rhombohedral BaO₃Ti, -1.6% biaxial strain parallel to (101̄0) / rigid-ion Morse (force field) (remark: doubtful) / lowest Γ-point phonon frequency excluding acoustic modes (imaginary reported as negative): 190.9 cm-1
ordered W₀.₅Mo₀.₅Te₂, free-standing 2D crystal / SCAN / calculated direct band gap: 1.166 eV
CoNiSi₂Ti₂ (Amm2), -1.5% biaxial strain parallel to (010) / MACE-MPA-0 (machine-learned potential) / volume per atom: 13 Å³/atom
ordered Sn₀.₂Si₀.₈C (R3m), at 12 GPa / DFT (PBE) / lattice constant a: 3.133 Å / c-axis lattice parameter: 38.71 Å / ρ_calc: 4.408 g/cm³ / average distance from each atom to its closest neighbor: 1.877 Å / shortest C–X distance (X in the first shell): 1.819 Å / longest C–neighbour distance in the first coordination sphere: 2.035 Å